Calculated properties

At the r²SCAN level, Sc7Ga3N2 (Cmmm) shows an average partial charge on scandium by Bader partitioning of 1.46 e, an average partial charge on gallium by Bader partitioning of -2.05 e and an average partial charge on nitrogen by Bader partitioning of -2.05 e.

According to r²SCAN, SrAuZn2Ga (Imm2) has an average partial charge on strontium by Bader partitioning of 1.42 e, an average partial charge on gold by Bader partitioning of -1.02 e, an average partial charge on zinc by Bader partitioning of -0.12 e and an average partial charge on gallium by Bader partitioning of -0.16 e.

According to r²SCAN, Al1 In1 Ni2 Pd2 Ti2 (P-4m2) has an average partial charge on titanium by Bader partitioning of 1.45 e, an average partial charge on nickel by Bader partitioning of -0.88 e, an average partial charge on palladium by Bader partitioning of -1.47 e, an average partial charge on indium by Bader partitioning of 0.16 e and an average partial charge on aluminum by Bader partitioning of 1.62 e.

At the r2SCAN+rVV10 level, Nd(NO₃)(SO₄)·3H₂O (P2₁/m) shows an average partial charge on nitrogen by Bader partitioning of 0.90 e, an average partial charge on hydrogen by Bader partitioning of 0.64 e, an average partial charge on neodymium by Bader partitioning of 2.37 e, an average partial charge on sulfur by Bader partitioning of 4.09 e and an average partial charge on oxygen by Bader partitioning of -1.12 e.

At the r²SCAN level, Fe1 Ir1 Ru1 W1 (Pmmm) shows an average partial charge on tungsten by Bader partitioning of 0.96 e, an average partial charge on iron by Bader partitioning of 0.43 e, an average partial charge on ruthenium by Bader partitioning of -0.37 e and an average partial charge on iridium by Bader partitioning of -1.01 e.

At the r²SCAN level, RbKLiAlF6 (R-3m) shows an average partial charge on rubidium by Bader partitioning of 0.91 e, an average partial charge on potassium by Bader partitioning of 0.90 e, an average partial charge on lithium by Bader partitioning of 0.92 e, an average partial charge on aluminum by Bader partitioning of 2.63 e and an average partial charge on fluorine by Bader partitioning of -0.89 e.

At the r2SCAN+U level, ZrVO4 (C2/m) shows an average partial charge on zirconium by Bader partitioning of 2.68 e, an average partial charge on vanadium by Bader partitioning of 2.21 e and an average partial charge on oxygen by Bader partitioning of -1.22 e.

According to r²SCAN, Hf1 In1 Zr2 (P4/mmm) has an average partial charge on hafnium by Bader partitioning of 0.29 e, an average partial charge on zirconium by Bader partitioning of 0.56 e and an average partial charge on indium by Bader partitioning of -1.41 e.

At the r²SCAN level, Mn2 Ru1 V3 (P4/mmm) shows an average partial charge on vanadium by Bader partitioning of 0.76 e, an average partial charge on manganese by Bader partitioning of -0.52 e and an average partial charge on ruthenium by Bader partitioning of -1.24 e.

According to r2SCAN+rVV10, Bi1 F2 O4 Rb5 (Amm2) has an average partial charge on rubidium by Bader partitioning of 0.86 e, an average partial charge on bismuth by Bader partitioning of 2.28 e, an average partial charge on oxygen by Bader partitioning of -1.20 e and an average partial charge on fluorine by Bader partitioning of -0.88 e.

At the r²SCAN level, La2 Ru1 (Pnma) shows an average partial charge on lanthanum by Bader partitioning of 0.94 e and an average partial charge on ruthenium by Bader partitioning of -1.89 e.

At the r2SCAN+rVV10 level, Mn1 S1 Se1 (C2/m) shows an average partial charge on manganese by Bader partitioning of 1.25 e, an average partial charge on selenium by Bader partitioning of -0.53 e and an average partial charge on sulfur by Bader partitioning of -0.72 e.

At the r²SCAN level, B1 S1 Zr2 (R-3m) shows an average partial charge on zirconium by Bader partitioning of 1.75 e, an average partial charge on boron by Bader partitioning of -2.09 e and an average partial charge on sulfur by Bader partitioning of -1.41 e.

At the r²SCAN level, Bi2 C1 N1 Sc4 (P-3m1) shows an average partial charge on scandium by Bader partitioning of 1.59 e, an average partial charge on carbon by Bader partitioning of -2.30 e, an average partial charge on bismuth by Bader partitioning of -0.97 e and an average partial charge on nitrogen by Bader partitioning of -2.11 e.

According to r²SCAN, VCo2Ni (R-3m) has an average partial charge on vanadium by Bader partitioning of 1.12 e, an average partial charge on cobalt by Bader partitioning of -0.36 e and an average partial charge on nickel by Bader partitioning of -0.40 e.

According to r2SCAN+rVV10, BeSeO4·4H2O (Cmce) has an average partial charge on beryllium by Bader partitioning of 1.77 e, an average partial charge on hydrogen by Bader partitioning of 0.66 e, an average partial charge on selenium by Bader partitioning of 2.99 e and an average partial charge on oxygen by Bader partitioning of -1.26 e.

According to r²SCAN, Ag2 Ga1 Mg1 S4 (I-4) has an average partial charge on silver by Bader partitioning of 0.49 e, an average partial charge on magnesium by Bader partitioning of 1.67 e, an average partial charge on gallium by Bader partitioning of 1.32 e and an average partial charge on sulfur by Bader partitioning of -0.99 e.

According to r²SCAN, Al7 Ni16 Sc6 (Fm-3m) has an average partial charge on scandium by Bader partitioning of 1.56 e, an average partial charge on nickel by Bader partitioning of -1.32 e and an average partial charge on aluminum by Bader partitioning of 1.69 e.

At the r²SCAN level, AgCu2Se3 (Cc) shows an average partial charge on silver by Bader partitioning of 0.37 e, an average partial charge on copper by Bader partitioning of 0.50 e and an average partial charge on selenium by Bader partitioning of -0.46 e.

According to r2SCAN+rVV10, Pd3 Sn1 Te1 (Pmmn) has an average partial charge on palladium by Bader partitioning of -0.30 e, an average partial charge on tin by Bader partitioning of 0.72 e and an average partial charge on tellurium by Bader partitioning of 0.18 e.

At the r²SCAN level, Co2 Rh1 Zr3 (P4/mmm) shows an average partial charge on zirconium by Bader partitioning of 1.42 e, an average partial charge on cobalt by Bader partitioning of -1.31 e and an average partial charge on rhodium by Bader partitioning of -1.63 e.

According to r2SCAN+U, Co1 Ge1 O3 (R-3) has an average partial charge on cobalt by Bader partitioning of 1.42 e, an average partial charge on germanium by Bader partitioning of 2.52 e and an average partial charge on oxygen by Bader partitioning of -1.31 e.

According to r2SCAN+U+rVV10, Br4 Co1 Cu1 (I-4) has an average partial charge on copper by Bader partitioning of 0.81 e, an average partial charge on cobalt by Bader partitioning of 1.09 e and an average partial charge on bromine by Bader partitioning of -0.47 e.

At the r²SCAN level, Ag2 La2 Sc1 (P4/mbm) shows an average partial charge on lanthanum by Bader partitioning of 1.19 e, an average partial charge on scandium by Bader partitioning of 0.68 e and an average partial charge on silver by Bader partitioning of -1.53 e.

At the r²SCAN level, V2MoGe (P42/mmc) shows an average partial charge on vanadium by Bader partitioning of 0.59 e, an average partial charge on molybdenum by Bader partitioning of -0.12 e and an average partial charge on germanium by Bader partitioning of -1.07 e.

According to r²SCAN, Au1 Fe1 Mn2 N1 (P4/mmm) has an average partial charge on manganese by Bader partitioning of 1.05 e, an average partial charge on iron by Bader partitioning of 0.75 e, an average partial charge on gold by Bader partitioning of -1.23 e and an average partial charge on nitrogen by Bader partitioning of -1.61 e.

According to r²SCAN, Fe1 Ga4 Mg1 (Pmma) has an average partial charge on magnesium by Bader partitioning of 1.57 e, an average partial charge on iron by Bader partitioning of -0.49 e and an average partial charge on gallium by Bader partitioning of -0.27 e.

According to r²SCAN, Li2 N4 P1 V1 (I-4) has an average partial charge on lithium by Bader partitioning of 0.89 e, an average partial charge on vanadium by Bader partitioning of 2.03 e, an average partial charge on phosphorus by Bader partitioning of 3.55 e and an average partial charge on nitrogen by Bader partitioning of -1.84 e.

At the r2SCAN+rVV10 level, Ge1 S4 Tl4 (Cc) shows an average partial charge on thallium by Bader partitioning of 0.59 e, an average partial charge on germanium by Bader partitioning of 1.41 e and an average partial charge on sulfur by Bader partitioning of -0.94 e.

At the r²SCAN level, KOs2O6 (Fd-3m) shows an average partial charge on potassium by Bader partitioning of 0.92 e, an average partial charge on osmium by Bader partitioning of 2.52 e and an average partial charge on oxygen by Bader partitioning of -0.99 e.

According to r2SCAN+rVV10, Ce1 Na2 Te4 Y1 (P2/m) has an average partial charge on sodium by Bader partitioning of 0.86 e, an average partial charge on cerium by Bader partitioning of 1.70 e, an average partial charge on yttrium by Bader partitioning of 1.88 e and an average partial charge on tellurium by Bader partitioning of -1.32 e.

At the r²SCAN level, ScCu4Ga (F-43m) shows an average partial charge on scandium by Bader partitioning of 1.59 e, an average partial charge on copper by Bader partitioning of -0.35 e and an average partial charge on gallium by Bader partitioning of -0.21 e.